Simulation summary

When hexagonal YPdCu (P$\bar{6}$m2) is calculated with r2SCAN, the calculated bandgap is 0.00 eV.
We ran r2SCAN on Zr6C2ON3 (C2/m) and found that its average Zr Bader charge is 1.96 e, its average C Bader charge is -2.22 e, its average O Bader charge is -1.50 e and its average N Bader charge is -1.94 e.
When monoclinic Ca$_2$W$_3$O$_8$ (Cm) is calculated with r2SCAN+U, the E above hull is 170 meV atom⁻¹ and the ρ is 7.69 g/cm³.
When tetragonal MgIn$_2$Sn (P4/mmm) is calculated with r2SCAN, the principal EFG component V$_{zz}$ at the Mg site is 0.40 ×10²¹ V/m², the asymmetry parameter η of the Mg EFG tensor is 0.00, the absolute value of the nuclear quadrupole coupling constant of magnesium is 1.95 MHz, the highest-frequency Mg NQR line is 0.585 MHz, the principal EFG component V$_{zz}$ at the In site is -2.34 ×10²¹ V/m² and the asymmetry parameter η of the In EFG tensor is 0.15.
When tetragonal BaTaRuAs$_2$ (I$\bar{4}$m2) is calculated with r2SCAN, the interband ε$_2$ at 0.5 eV is 22, the interband ε$_2$ at 0.75 eV is 15, the interband ε$_2$ at 1 eV is 13, the interband ε$_2$ at 1.25 eV is 17, the interband ε$_2$ at 1.5 eV is 16 and the interband ε$_2$ at 2 eV is 9.6.
When LaPrO2Te (I4mm) is calculated with r2SCAN, the electron band mass is 2.70 mₑ.
When Ni3Ge2 (Pmma) is calculated with r2SCAN, the Ni–Ge nearest-neighbor distance is 2.32 Å and the shortest Ni–Ni bond length is 2.47 Å.
We ran r2SCAN on monoclinic Sr$_2$Sb$_2$O$_2$Se$_3$ (C2/m) and found that its dE_g/dP is -37.9 meV/GPa, its calculated change in band gap per unit volumetric strain is 1.53 eV, its calculated logarithmic volume derivative of the minimum direct bandgap is 0.81 eV and its bulk modulus −V(∂P/∂V) is 40.3 GPa.
We ran r2SCAN+U on rhombohedral NiFeO$_3$ (R3) and found that its ΔE$_f$ is -1.27 eV atom⁻¹.
We ran r2SCAN+rVV10 on triclinic Cu$_2$TeCl$_2$ (P$\bar{1}$) and found that its calculated bandgap is 0.08 eV.
When orthorhombic Ba$_2$BiMnS$_5$ (Cmc2$_1$) is calculated with r2SCAN+rVV10, the average Ba Bader charge is 1.49 e, the average Bi Bader charge is 1.34 e, the average Mn Bader charge is 1.22 e and the average S Bader charge is -1.11 e.
We ran r2SCAN on tetragonal Co$_5$Al$_2$SiB$_2$ (P4/mbm) and found that its plasma energy is 3.08 eV, its rms electron group velocity at E$_F$ is 3.47 ×10⁵ m/s, its ρλ is 19.4 ×10⁻¹⁶ Ω m², its minimum plasma frequency is 2.26 eV, its largest principal plasma frequency is 4.27 eV and its ρλ along the most favorable axis is 11.1 ×10⁻¹⁶ Ω m².